Calculated properties

| Crystal | System | Functional | min. N-C bond distance [Å] | Largest bond length d(N–C) [Å] | r(N-Ta) [Å] | Adsorbate–surface N–Ir bond length [Å] | Height above the topmost non-hydrogen atom of the adsorbate-free surface [Å] |
|---|---|---|---|---|---|---|---|
| bare Ir(111) surface | N atom (bonded to 2 C and Ta, and to Ir of the surface; one of 2 alike) of intact adsorbed Ta(NtBu)(NEt2)3, surface coverage 0.63 nm⁻² | r2SCAN+rVV10 | 1.48 | 1.49 | 2.31 | 2.18 | 2.3 |